Simulation summary

When the band of the C-C stretch of CH bonded to two C and Ru (mixed with the bend of CH bonded to two C and Ru; the 2nd highest in wavenumber of 4 such; one mode per cell) at the reacting site after the step C5H5* → C5H4* + H* (earlier: Cp is adsorbed alone) on pristine Ru(0001) slab (lateral cell size 1.0 nm²) is calculated with r²SCAN+rVV10 (remark: not checked against measurements; the product may have lower forms), the IR intensity per cell with the field normal to the surface is 0.0 km/mol. When the band of the Si-H stretch of SiH bonded to three Si (3 modes per cell) beside the reacting site before the step SiHCl3(g) → SiHCl2* + Cl* (at two bonded surface atoms (bare Si and bare Si)) on Si(110) with adsorbed H covering the rest of the surface (lateral cell size 1.3 nm²) is calculated with r²SCAN+rVV10 (remark: not checked against measurements), the IR intensity per cell with the field normal to the surface is 26 km/mol.